DFT results

Ga<sub>2</sub>AlNAs<sub>2</sub> [No. 44] was studied in GAM, where its lowest optical phonon at the zone centre (negative if imaginary) equals 76.53 cm⁻¹. Ag (+2% uniaxial strain along [110]) was studied in DFT-PBEsol, where its density of states within about 0.2 eV of the Fermi level equals 0.264 states/eV per atom, its mean Fermi velocity equals 14.16 10⁵ m/s, its Drude plasma energy (mean over directions) equals 9.192 eV, its resistivity times mean free path, ρλ (mean over directions) equals 8.360 10⁻¹⁶ Ω m², its energy relative to the unstrained cell equals 1.371 meV/atom and its uniaxial stress, positive in tension equals 1.827 GPa. When unstrained Ag (Fm-3m) is measured, the plasma energy is 9.01 eV. HgZnCd<sub>4</sub>Se<sub>6</sub> [No. 8] was studied in DFT (r2SCAN), where its volume equals 27.9 Å³/atom. Within DFT-PBEsol, YSc2InN4 [Pmm2] (remark: without LO-TO splitting) is found to have a top optical phonon of 594 cm-1.